crystal	space group	system	method	remark	result
SO3	P2_1/c	electrons as charge carriers	HSE06 with spin–orbit coupling	-	Seebeck coefficient at 600 K (doping 1e+18 per cm³) -550 μV/K; Seebeck coefficient at 600 K (doping 1e+19 per cm³) -353 μV/K; Seebeck coefficient at 600 K (doping 1e+20 per cm³) -169 μV/K; Seebeck coefficient at 600 K (doping 1e+21 per cm³) -42 μV/K
BaPtF	R-3m	p-type transport	r2SCAN with spin–orbit coupling	The undoped crystal's own electrons and holes change the coefficient by 10 μV/K or more up to 10¹⁹ per cm³ at 600 K and up to 10²⁰ at 900 K, and the second set's often at heavier doping and lower temperature too. Those values, of which some even have their sign reversed, hang on the gap, and on giving electrons and holes the same relaxation time. r2SCAN usually makes a gap too narrow. HSE06 gives these bands a gap of 0.75 eV	Seebeck coefficient at 600 K (doping 1e+18 per cm³) -211 μV/K; Seebeck coefficient at 600 K (doping 1e+19 per cm³) 447 μV/K; Seebeck coefficient at 600 K (doping 1e+20 per cm³) 402 μV/K; Seebeck coefficient at 600 K (doping 1e+21 per cm³) 202 μV/K
AgIO4	I4_1/a	electrons as charge carriers	r2SCAN with spin–orbit coupling	The undoped crystal's own electrons and holes change the coefficient by 10 μV/K or more up to 10¹⁹ per cm³ at 600 K and up to 10¹⁹ at 900 K, and the second set's often at heavier doping and lower temperature too. Those values hang on the gap, and on giving electrons and holes the same relaxation time. r2SCAN usually makes a gap too narrow. HSE06 gives these bands a gap of 1.62 eV	Seebeck coefficient at 600 K (doping 1e+18 per cm³) -294 μV/K; Seebeck coefficient at 600 K (doping 1e+19 per cm³) -248 μV/K; Seebeck coefficient at 600 K (doping 1e+20 per cm³) -100 μV/K
SrBiO2Cl	Cmcm	p-type transport	HSE06 with spin–orbit coupling	-	Seebeck coefficient at 600 K (doping 1e+18 per cm³) 737 μV/K; Seebeck coefficient at 600 K (doping 1e+19 per cm³) 539 μV/K; Seebeck coefficient at 600 K (doping 1e+20 per cm³) 340 μV/K; Seebeck coefficient at 600 K (doping 1e+21 per cm³) 140 μV/K
Ba2SrS3	Immm	p-type transport	HSE06 with spin–orbit coupling	-	Seebeck coefficient at 600 K (doping 1e+18 per cm³) 718 μV/K; Seebeck coefficient at 600 K (doping 1e+19 per cm³) 520 μV/K; Seebeck coefficient at 600 K (doping 1e+20 per cm³) 329 μV/K; Seebeck coefficient at 600 K (doping 1e+21 per cm³) 171 μV/K
LaP7	P2_1/c	electrons as charge carriers	r2SCAN with spin–orbit coupling	The undoped crystal's own electrons and holes change the coefficient by 10 μV/K or more up to 10¹⁸ per cm³ at 900 K, and the second set's often at heavier doping and lower temperature too. Those values hang on the gap, and on giving electrons and holes the same relaxation time. r2SCAN usually makes a gap too narrow. HSE06 gives these bands a gap of 1.43 eV	Seebeck coefficient at 600 K (doping 1e+18 per cm³) -634 μV/K; Seebeck coefficient at 600 K (doping 1e+19 per cm³) -436 μV/K; Seebeck coefficient at 600 K (doping 1e+20 per cm³) -242 μV/K; Seebeck coefficient at 600 K (doping 1e+21 per cm³) -80 μV/K
CdAl4As4S	R3m	electrons as charge carriers	r2SCAN with spin–orbit coupling	-	Seebeck coefficient at 600 K (doping 1e+18 per cm³) -571 μV/K; Seebeck coefficient at 600 K (doping 1e+19 per cm³) -374 μV/K; Seebeck coefficient at 600 K (doping 1e+20 per cm³) -187 μV/K; Seebeck coefficient at 600 K (doping 1e+21 per cm³) -51 μV/K
AuAsO4	C2/c	holes	HSE06 with spin–orbit coupling	-	Seebeck coefficient at 600 K (doping 1e+18 per cm³) 793 μV/K; Seebeck coefficient at 600 K (doping 1e+19 per cm³) 594 μV/K; Seebeck coefficient at 600 K (doping 1e+20 per cm³) 397 μV/K; Seebeck coefficient at 600 K (doping 1e+21 per cm³) 204 μV/K
2H-LiNbS2	P6_3/mmc	electrons as charge carriers	r2SCAN with spin–orbit coupling	The undoped crystal's own electrons and holes change the coefficient by 10 μV/K or more up to 10¹⁹ per cm³ at 900 K, and the second set's often at heavier doping and lower temperature too. Those values hang on the gap, and on giving electrons and holes the same relaxation time. r2SCAN usually makes a gap too narrow. HSE06 gives these bands a gap of 1.13 eV	Seebeck coefficient at 600 K (doping 1e+18 per cm³) -681 μV/K; Seebeck coefficient at 600 K (doping 1e+19 per cm³) -485 μV/K; Seebeck coefficient at 600 K (doping 1e+20 per cm³) -291 μV/K; Seebeck coefficient at 600 K (doping 1e+21 per cm³) -122 μV/K
LuWO4Cl	P-1	electrons	r2SCAN with spin–orbit coupling	-	Seebeck coefficient at 600 K (doping 1e+18 per cm³) -669 μV/K; Seebeck coefficient at 600 K (doping 1e+19 per cm³) -471 μV/K; Seebeck coefficient at 600 K (doping 1e+20 per cm³) -278 μV/K; Seebeck coefficient at 600 K (doping 1e+21 per cm³) -117 μV/K
CaTa2O6	C2/m	p-type transport	r2SCAN with spin–orbit coupling	-	Seebeck coefficient at 600 K (doping 1e+18 per cm³) 774 μV/K; Seebeck coefficient at 600 K (doping 1e+19 per cm³) 576 μV/K; Seebeck coefficient at 600 K (doping 1e+20 per cm³) 380 μV/K; Seebeck coefficient at 600 K (doping 1e+21 per cm³) 202 μV/K
Ga2Te3	Cc	p-type transport	r2SCAN with spin–orbit coupling	The undoped crystal's own electrons and holes change the coefficient by 10 μV/K or more up to 10¹⁸ per cm³ at 900 K, and the second set's often at heavier doping and lower temperature too. Those values hang on the gap, and on giving electrons and holes the same relaxation time. r2SCAN usually makes a gap too narrow. HSE06 gives these bands a gap of 1.15 eV	Seebeck coefficient at 600 K (doping 1e+18 per cm³) 509 μV/K; Seebeck coefficient at 600 K (doping 1e+19 per cm³) 317 μV/K; Seebeck coefficient at 600 K (doping 1e+20 per cm³) 156 μV/K; Seebeck coefficient at 600 K (doping 1e+21 per cm³) 62 μV/K